According to HSE06, TiMoCN in P63mc has a density of states within about 0.4 eV of the Fermi level of 0.231 states/eV per atom, a spin polarisation near the Fermi level of -1.59 % and a largest spin moment on one atom of 0.560 μB. According to rMS-RPBEl, Al<sub>2</sub>Mo<sub>5</sub> in R-3m, #166 has a density of states within about 0.4 eV of the Fermi level of 0.793 states/eV per atom. At the rVV10 level, 2H-TaS2 in P63/mmc shows a density of states within about 0.4 eV of the Fermi level of 0.654 states/eV per atom. At the r2SCAN level, a substitutional Li impurity at the Ni site in CuAl2-type NiTa<sub>2</sub> in I4/mcm, #140 (12.5% Li doping) shows a density of states within about 0.4 eV of the Fermi level of 0.886 states/eV per atom.